DFT results

TiTa4Re5 in P4/mmm
functional: HSE06
elastic constant C33: 513.2 GPa
elastic constant C44: 121.7 GPa
Poisson's ratio (Hill average): 0.294
longitudinal speed of sound in a polycrystal: 5.177 km/s
transverse speed of sound in a polycrystal: 2.795 km/s
elastic Debye temperature: 369.5 K

ScSiTe3 in P-31m
functional: LDA
elastic constant C33: 33.00 GPa
elastic constant C44: 11.61 GPa
Poisson's ratio (Hill average): 0.237

TaCo4Al5 in P4/mmm
functional: HISS
elastic constant C33: 354.4 GPa
elastic constant C44: 170.4 GPa
Poisson's ratio (Hill average): 0.199
longitudinal speed of sound in a polycrystal: 7.305 km/s
transverse speed of sound in a polycrystal: 4.476 km/s
elastic Debye temperature: 642.9 K

MgGeTeO6 in P312
functional: r2SCAN
elastic constant C33: 174.9 GPa
elastic constant C44: 61.80 GPa
Poisson's ratio (Hill average): 0.258
longitudinal speed of sound in a polycrystal: 6.727 km/s
transverse speed of sound in a polycrystal: 3.841 km/s
elastic Debye temperature: 575.5 K

Cu4Si in I4/m
functional: PBEsol
elastic constant C33: 209.6 GPa
elastic constant C44: 81.77 GPa
Poisson's ratio (Hill average): 0.351
longitudinal speed of sound in a polycrystal: 5.443 km/s
transverse speed of sound in a polycrystal: 2.604 km/s
elastic Debye temperature: 386.7 K

SrMg2Sb2O8 in P-3
functional: PBEsol
elastic constant C33: 92.33 GPa
elastic constant C44: 10.46 GPa
Poisson's ratio (Hill average): 0.389
longitudinal speed of sound in a polycrystal: 4.908 km/s
transverse speed of sound in a polycrystal: 2.093 km/s
elastic Debye temperature: 272.5 K

Sc2OsPd in P4/mmm, keeping the Sc2OsNi lattice
functional: r2SCAN
elastic constant C33: 289.4 GPa
elastic constant C44: 72.10 GPa
Poisson's ratio (Hill average): 0.315
longitudinal speed of sound in a polycrystal: 5.410 km/s
transverse speed of sound in a polycrystal: 2.809 km/s
elastic Debye temperature: 371.0 K

Sr2AuO2I in R-3m
functional: vdW-DF
elastic constant C33: 75.92 GPa
elastic constant C44: 13.46 GPa
Poisson's ratio (Hill average): 0.323
longitudinal speed of sound in a polycrystal: 3.480 km/s
transverse speed of sound in a polycrystal: 1.780 km/s
elastic Debye temperature: 198.9 K